DFT results

compound	system	method	remark	result
amorphous InGaZnO4 (cooled at 3 K/ps)	O atom (neighbours Zn at 1.84 Å (which has 4 O), Zn at 1.91 Å (4 O), In at 2.03 Å (5 O); 2.3 Å from the defect) at an O vacancy holding one H (charge -1; as H on metal; the missing O was bonded to 2 In and 1 Zn; nearest metals In at 1.8 Å, In at 1.8 Å, Zn at 2.0 Å, Ga at 3.0 Å and Ga at 3.4 Å)	HSE06 on r2SCAN geometries	such values missed their lab check; a learned potential made the glass; metals trap two of the electrons, and in HSE06 such forms are almost never as stable as charge +1	oxygen-17 quadrupolar coupling C_Q 4.96 MHz; asymmetry η$_Q$ of the quadrupole coupling tensor 0.37
a-Ga-Zn-O (cation ratio Ga:Zn = 5:1)	O atom (bonded to 4 Ga; to 3 Ga without the defect; 3.70 Å from the defect) at an O vacancy holding one H (charge +1; as H on metal; the missing O was bonded to 3 Ga; nearest metals Ga at 1.7 Å, Ga at 1.8 Å, Ga at 2.2 Å, Ga at 3.5 Å and Ga at 3.5 Å)	r²SCAN	such values missed their lab check; a learned potential made the glass	oxygen-17 quadrupolar coupling C_Q 3.29 MHz; asymmetry η$_Q$ of the quadrupole coupling tensor 0.28
amorphous oxide with a metal composition of In:Ga:Zn = 2:1:2	O atom (bonded to 1 In, 1 Ga and 2 Zn; 3.92 Å from the defect) at interstitial H (charge -1; as a hydroxyl; nearest metals Ga at 2.4 Å, Zn at 2.4 Å, Zn at 2.6 Å, Zn at 2.7 Å and Zn at 2.9 Å)	r²SCAN	such values missed their lab check; a learned potential made the glass; metals trap two of the electrons, and in HSE06 such forms are almost never as stable as charge +1; includes a lasting rearrangement of the glass	oxygen-17 quadrupolar coupling C_Q 2.04 MHz; asymmetry η$_Q$ of the quadrupole coupling tensor 0.13
amorphous In2O3	O atom (bonded to 4 In; 3.25 Å from the defect) at an O vacancy (charge 0; the missing O was bonded to 3 In; nearest metals In at 1.9 Å, In at 2.4 Å, In at 3.1 Å, In at 3.7 Å and In at 3.8 Å)	HSE06 on r2SCAN geometries	such values missed their lab check; a learned potential made the glass; the structure isn't a minimum in HSE06; it may ionize in a larger cell; includes a lasting rearrangement of the glass	oxygen-17 quadrupolar coupling C_Q -3.22 MHz
amorphous oxide with a metal composition of In:Ga:Zn = 3:1:2	O atom (bonded to 4 In; 3.68 Å from the defect) at an O vacancy holding one H (charge +1; as H on metal; the missing O was bonded to 3 In; nearest metals In at 2.0 Å, In at 2.0 Å, In at 2.2 Å, Ga at 3.5 Å and Zn at 3.7 Å)	HSE06 on r2SCAN geometries	such values missed their lab check; a learned potential made the glass	oxygen-17 quadrupolar coupling C_Q -2.94 MHz
amorphous In-Ga-Zn oxide (In:Ga:Zn = 1:1:2)	O atom (bonded to 1 In, 1 Ga and 1 Zn; 2.63 Å from the defect) at interstitial H (charge -1; as H on metal; nearest metals Zn at 1.7 Å, Ga at 1.7 Å, Zn at 2.9 Å, Zn at 3.0 Å and In at 3.3 Å)	LAK on r2SCAN geometries	such values missed their lab check; a learned potential made the glass; usually not the lowest form at this charge; includes a lasting rearrangement of the glass	oxygen-17 quadrupolar coupling C_Q 4.31 MHz
amorphous In-Ga-Zn oxide (In:Ga:Zn = 5:1:6)	O atom (bonded to 1 In and 2 Zn at 1.90 to 2.22 Å), defect-free, quenched sample 4	LAK on r2SCAN geometries	such values missed their lab check; a learned potential made the glass	oxygen-17 quadrupolar coupling C_Q -3.11 MHz
amorphous oxide with a metal composition of In:Ga:Zn = 2:1:1	O atom (bonded to 1 In, 1 Ga and 1 Zn; 3.95 Å from the defect) at interstitial H (charge -1; as H on metal; nearest metals Zn at 1.6 Å, Ga at 1.8 Å, In at 3.0 Å, In at 3.2 Å and Zn at 3.3 Å)	LAK on r2SCAN geometries	such values missed their lab check; a learned potential made the glass; usually not the lowest form at this charge; the sign means little, as η is near 1	oxygen-17 quadrupolar coupling C_Q -4.67 MHz